orthorhombic Mg2O4Si in Cmc2_1, No. 36, Na-for-Si substitution, 1 in 6 / LDA / total spin moment per cell: 3 Bohr magnetons / maximum local spin moment: 0.451 Bohr magnetons
monoclinic AgCrFO3 in C2/m, No. 12, P-for-O substitution (1-fold site), 1 in 12 / rVV10 / total spin moment per cell: 1 Bohr magnetons / maximum local spin moment: 0.307 Bohr magnetons
L12 Rh3Ta, Cr-for-Rh substitution, 1 in 24 / PBEsol (remark: doubtful) / total spin moment per cell: 2.38 Bohr magnetons
monoclinic ordered In0.5Ga0.125Al0.375N in Cm, No. 8, neutral Al vacancy defect (site 2 of 3), 32-atom cell / LDA (remark: doubtful: the cell, or its vacuum, may be too small for this result) / total spin moment per cell: 1 Bohr magnetons / maximum local spin moment: 0.730 Bohr magnetons
orthorhombic ordered Hf0.5Ti0.5VO4 in Imm2, No. 44, neutral O vacancy defect (site 2 of 4), 36-atom cell / HSE06 / total spin moment per cell: 8 Bohr magnetons / maximum local spin moment: 1.491 Bohr magnetons
monoclinic Ge2HfN8Si3 in C2/m, No. 12, In-for-Si substitution (6-fold site), 1 in 6 / r2SCAN (remark: doubtful) / total spin moment per cell: 0.120 Bohr magnetons / maximum local spin moment: 0.010 Bohr magnetons
monoclinic GaIn2Se3 in C2/m, No. 12, neutral Ga vacancy defect, 36-atom cell / r2SCAN+D3(BJ) / total spin moment per cell: 1 Bohr magnetons / maximum local spin moment: 0.460 Bohr magnetons
In4Al3As2Sb5 in Cm, Pb substituting for In (site 3 of 4), 1 in 12 / AM05 (remark: doubtful) / total spin moment per cell: 0.002 Bohr magnetons / maximum local spin moment: 0.000 Bohr magnetons
LiFeAl2O6 in C2/m, Mn substituting for Fe, 1 in 5 / PBEsol (remark: not the ground state) / total spin moment per cell: 14 Bohr magnetons / maximum local spin moment: 2.316 Bohr magnetons
cubic Ca2Nb2O7 in Fd-3m, No. 227, Lu-for-Nb substitution, 1 in 8 / BEEF-vdW (remark: doubtful: the moment doesn't fit the electron count, so bands are partly filled on this k-mesh) / total spin moment per cell: 1.888 Bohr magnetons / maximum local spin moment: 0.328 Bohr magnetons
monoclinic LaNbO4, Na-for-La substitution, 1 in 4 / PBEsol / total spin moment per cell: 1.989 Bohr magnetons / maximum local spin moment: 0.224 Bohr magnetons
4H-SZn, Pt-for-Zn substitution (site 1 of 2), 1 in 16 / r2SCAN+rVV10 (remark: doubtful: the moment doesn't fit the electron count, so bands are partly filled on this k-mesh) / total spin moment per cell: 1.778 Bohr magnetons / maximum local spin moment: 0.768 Bohr magnetons
rhombohedral IrO12Y6 in R-3, No. 148, Dy-for-Y substitution, 1 in 12 / PBEsol / total spin moment per cell: 11 Bohr magnetons / maximum local spin moment: 5.021 Bohr magnetons
chalcopyrite AlCuS2, Pt-for-Al substitution, 1 in 8 / HSE06 (remark: doubtful) / total spin moment per cell: 1 Bohr magnetons
tetragonal AgBa2O6Sb in I4/m, No. 87, neutral Sb vacancy defect, 50-atom cell / r2SCAN / total spin moment per cell: 3 Bohr magnetons / maximum local spin moment: 0.605 Bohr magnetons
Zn4SeTe3 in P-43m, Sb substituting for Zn, 1 in 16 / SOGGA / total spin moment per cell: 0.924 Bohr magnetons / maximum local spin moment: 0.198 Bohr magnetons